Q: What does r²SCAN+rVV10 give for C12H10Li2O6 in C2/c?
A: The elastic constant (C46) is 0.5 GPa.